Crystal, Space group, Functional, Remark, Highest phonon wavenumber at q = 0 (without LO–TO splitting) [cm^-1]
B2Te3, R-3c, vdW-DF, without LO-TO splitting, 622